Calculated properties

gaseous NbF5(NCMe), name: (acetonitrile)pentafluoroniobium; binary-encounter-Bethe (BEB) theory on G0W0 levels//ωB97X-D3(BJ) (remark: not checked against measurements); maximum total electron-impact ionization cross section: 15.9 Å²; electron energy at the ionization cross section maximum: 104 eV
Al substituted for Ti at the (131) twin boundary in TiSi2 (C54 structure), coverage of 2.74 solute atoms per nm², with c the longest axis and a the shortest; PBEsol + Landauer transport (remark: the same calculation in r2SCAN missed its lab check on pure metals' clean boundaries; may not be converged); solute-induced increase in specific grain boundary resistance: 0.1 fΩ m²; Sharvin-corrected specific resistance: 2.02 fΩ m²; average probability of electron reflection: 55.7 %; Landauer conductance per unit cross-sectional area: 0.2758 ×10¹⁵ S/m²
reaction Ir(EtCp)(chd)* → Ir(chd)* + (EtCp)* on Ir(211) precovered with 7.7 O per nm², 1.82 nm² cell, chd: 1,3-cyclohexadiene; harmonic transition-state theory on optB88-vdW//rev-vdW-DF2 (remark: the same calculation in rev-vdW-DF2 missed its lab check on clean surfaces' barriers; the barrier may be too high, as the path starts above the reactants' lowest state; may be too fast, as any rise to the separated fragments isn't counted); log10 of the reactive uptake coefficient at 300 °C, excluding site blocking by the layer: 0.0
reactant-side complex (gas-phase protolysis, Nb(CH3)3Cl2 + N2H4 → Nb(NH2NH)(CH3)3Cl + HCl), in the singlet electronic state; PW6B95-D3(BJ)//ωB97X-D3(BJ) (remark: not checked against measurements); H − H(separated reactants) at 298 K: -60.3 kJ mol⁻¹
conversion of surface-bound O2 to 2 O adatoms on the Rh(211) facet with an EtCp surface density of 1.7 per nm², slab area 1.78 × 10⁻¹⁴ cm² per cell; RPBE//rev-vdW-DF2; reverse E_a relative to isolated adsorbed products: 2.80 eV
Al(CH3CH(CH2)CH3)(Cp)(ads) → Al(Cp)(ads) + CH3CH(CH2)CH3(ads) on Al3Ti(110) (Al termination); rev-vdW-DF2 (remark: this method missed its lab check; no saddle, as the path falls straight to the products); energy barrier of the proposed pathway from the adsorbed reactant: 0.19 eV
InGaZnO4, recoiling O atom, layered, Ga/Zn-ordered structure, axes b < a < c, bonded to 3 In and 1 Zn, 182-atom cell at 0 K, kicked about 3° off [010], 43° from pointing at a bonded neighbour, on a line that passes 0.2 Å from the O atom 3.3 Å ahead; r2SCAN molecular dynamics; greatest distance of the primary recoil atom from its original site for an initial kinetic energy of 11.9 eV: 2.71 Å; greatest distance of the primary recoil atom from its original site for an initial kinetic energy of 13.1 eV: 2.89 Å
amorphous 3:1:1 indium-gallium-zinc oxide, 11 non-hydroxyl O atoms (those within 4 Å of the defect) at interstitial H (charge +1; as a hydroxyl; nearest metals Zn at 2.3 Å, Zn at 2.5 Å, In at 2.6 Å, In at 2.8 Å and In at 2.8 Å); r2SCAN meta-GGA (remark: not checked against measurements; a learned potential made the glass; includes a lasting rearrangement of the glass; without the cell's charged background, about 0.2 eV higher per unit of positive charge); mean initial-state ΔE_B(O 1s) relative to the same atoms with no defect: -0.02 eV
amorphous Ga-Zn oxide (Ga:Zn = 1:2), Zn atom (bonded to 4 O; 2.09 Å from the defect) at an O vacancy (charge +2; the missing O was bonded to 2 Ga and 2 Zn; nearest metals Zn at 2.1 Å, Ga at 2.2 Å, Ga at 2.5 Å, Zn at 2.6 Å and Zn at 3.1 Å); HSE06 on r2SCAN geometries (remark: such values missed their lab check; a learned potential made the glass; includes a lasting rearrangement of the glass; the sign means little, as η is near 1); ⁶⁷Zn quadrupole coupling C_Q (eQV_zz/h): -17.9 MHz
metathesis reaction MoF5 + SiH2Cl2 → MoHF4 + SiHCl2F in the gas phase; ωB97M-V//ωB97X-D3(BJ) (ωB97X-V for some structures); Eckart-barrier tunneling enhancement factor at the highest saddle point at 100 °C: 1; Eckart-barrier tunneling enhancement factor at the highest saddle point at 200 °C: 1; Eckart-barrier tunneling enhancement factor at the highest saddle point at 300 °C: 1; Eckart-barrier tunneling enhancement factor at the highest saddle point at 400 °C: 1
fluorinated monoclinic HfO2(-111), with 18.3 F per nm², C atom (bonded to 2 H and C, and to Hf of the surface) of intact adsorbed AlEt3, coverage 0.76 per nm²; r2SCAN ΔSCF on r2SCAN+rVV10 geometries (remark: not checked against measurements; the surface is metastable, as it has a lower form; partly dissociated, with a bond stretched by over 18%; a bond of the surface opens); C 1s binding energy shift relative to C bonded to 2 H, C and Al in gas-phase triethylaluminum: 0.90 eV; initial-state C 1s CLS referenced to C bonded to 2 H, C and Al in AlEt3 vapor: 2.40 eV; final-state (screening) contribution to the C 1s core-level shift relative to C bonded to 2 H, C and Al in gaseous AlEt3: -1.50 eV
elementary step Al(CH3)2ClF* → Al(CH3)2Cl* + F* on D0₂₃-type ZrAl3(110) with Al termination; harmonic transition-state theory on optB88-vdW//rev-vdW-DF2 (remark: the same calculation in rev-vdW-DF2 missed its lab check on barriers); base-10 logarithm of the forward reaction rate constant in s⁻¹ at 200 °C: 2.6; base-10 logarithm of the forward reaction rate constant in s⁻¹ at 300 °C: 4.4; base-10 logarithm of the forward reaction rate constant in s⁻¹ at 400 °C: 5.7; base-10 logarithm of the per-site reverse rate constant in s⁻¹ at 300 °C and unit coverages: 7.3
clean Ru(0001) surface, band of the Si-C stretch of CH3 bonded to Si (one mode per cell) at the reacting site before the step Cl* + SiMe3* → SiMe3Cl (earlier: SiMe3Cl dissociates at its bond to Cl), computational cell 1.0 nm² in area; r2SCAN+rVV10 (remark: not checked against measurements); surface-normal component of the infrared intensity per cell: 1.9 km/mol
hexagonal La2O3(0001) hydroxylated to 10.0 OH/nm², reaction O-H* + La(iPrCp)3 → O-La(iPrCp)2* + iPrCpH (first ligand exchange), slab model with a 1.20 nm² lateral cell; ωB97M-V//r2SCAN+rVV10 (remark: r2SCAN+rVV10 missed its lab check on barriers; a higher saddle may lie on the way); overall barrier height, largest energy difference between any state and a later, higher one, counting desorption: 1.37 eV
ordered Ga0.75Al0.25P [P-43m], boron at the gallium position, alloy with ordered site occupancies; DD-RSH-CAM; r_min(B–P), charge state q = 0: 2.06 Å; off-centre displacement of the B atom at charge 0: 0.01 Å
Ce-alloyed polar Pca2₁ Hf0.5Zr0.5O2 with Ce on 12.5% of cation sites, (111) thin film, in-plane biaxial strain -2%, one Hf14Zr14Ce4O64 quasirandom supercell, homogeneous ferroelectric switching along the polar/spacer layer-exchange path; r2SCAN+rVV10; saddle-point volume per cation site: 34.20 Å3; calculated band gap (at the transition state): 2.53 eV
amorphous oxide of In and Ga in the atomic ratio 1:1, O atom (neighbours Ga at 1.84 Å (which has 4 O), In at 2.08 Å (5 O), In at 2.14 Å (5 O); 3.66 Å from the defect) at an O vacancy (charge +2; the missing O was bonded to 1 In and 2 Ga; nearest metals Ga at 1.7 Å, Ga at 1.8 Å, In at 2.1 Å, Ga at 2.9 Å and Ga at 3.2 Å); LAK ΔSCF on r2SCAN geometries (remark: not checked against measurements; a learned potential made the glass; includes a lasting rearrangement of the glass; without the cell's charged background, about 0.2 eV higher per unit of positive charge); core-electron binding energy shift ΔCEBE of O 1s from the O mean in the defect-free film: 0.27 eV
an uncharged 180° domain wall in an SnS-type monolayer of Ge2STe (Ge and S above, Ge and Te below), started on a row with an upper metal, two walls per 10 cells; DFT (PBEsol) (remark: not checked against measurements; the wall may be at a saddle, and functionals differ widely); domain wall formation energy (< 0 when stripe domains are lower in energy): 63.70 meV/Å; domain-wall width from the steepest row-to-row gradient: 7.1 Å; max. polar off-centering between DWs divided by the monodomain value: 1.01
hydroxylated α-cristobalite SiO2(101) (single silanols, 4.9 OH/nm²), band of the Si-O stretch of OH bonded to Si (2 modes per cell) at the reacting site before the step O-Ru(C5H5)* + H2O → O-Ru(OH)* + CpH (earlier: RuCp2 binds at O-H and loses Cp as CpH), computational cell 1.6 nm² in area; DFT (PBEsol) (remark: such values missed their lab check in r2SCAN+rVV10); intensity-weighted average harmonic wavenumber: 905 cm^-1
amorphous In-Ga-Zn oxide (In:Ga:Zn = 1:1:4), O atom (bonded to 1 In, 1 Ga and 2 Zn; 3.54 Å from the defect) at an O vacancy holding two H (charge +2; as one H on metal and a hydroxyl; the missing O was bonded to 2 In and 2 Zn; nearest metals In at 1.9 Å, Zn at 2.1 Å, Zn at 2.2 Å, Ga at 3.1 Å and In at 3.2 Å); LAK on r2SCAN geometries (remark: such values missed their lab check; a learned potential made the glass); C_Q(¹⁷O): 1.72 MHz
a shorted capacitor of polar (Pca21) Hf0.5Zr0.5O2 (001) between W(110) electrodes, 8 cation planes thick, ordered alloy, bcc W strained to fit the film, abrupt single-domain model, polarization counted from cubic fluorite, with 1/2 O removed and 1/2 F added for each outermost cation at its top interface; LDA on r2SCAN+rVV10 geometries (remark: not checked against measurements; such voltages were far off in lab checks, mostly with the wrong sign); internal bias voltage at zero displacement field (top minus bottom electron barrier height): -0.15 V
carbon-doped t-HfO2 (P42/nmc), anion-site dopant fraction 1.56%, compensating oxygen-vacancy fraction 1.56% of O sites, no external stress, supercell composition Hf32CO62; DFT (PBEsol) (remark: not checked against measurements; the tetragonal cell is distorted, and is tetragonal only on average; the cell is held, and may deform if free); average high-frequency dielectric constant ε_∞: 5.29
hydrogen-covered germanium (001) 2×1 surface, reaction GeH3(g) + H* → GeH4(g) (abstraction by a radical) at a surface Sn atom next to Ge, slab model with a 2.56 nm² lateral cell; RPBE//r2SCAN+rVV10 (remark: not checked against measurements); energy of the separated products relative to the separated reactants: -0.99 eV; product-complex energy relative to the separated reactants (products adsorbed, not yet desorbed): -0.88 eV; desorption energy of the gaseous product: -0.11 eV
Ti(0001) bearing 0.8 terrace Br per nm², etch step *TiBr + *Br → TiBr2(g) (the Ti is an adatom, and takes Br from the terrace), periodic surface cell, 1.19 nm² in area; rev-vdW-DF2//r2SCAN+rVV10 (remark: not checked against measurements; its electronic state is in doubt; other bonds change too; r2SCAN+rVV10's magnetism here may be an artefact; the open-shell product is less sure); reaction energy including product desorption: 5.04 eV; product desorption energy: 4.97 eV; energy to desorb the gaseous product from its lowest-energy adsorbed form found: 5.06 eV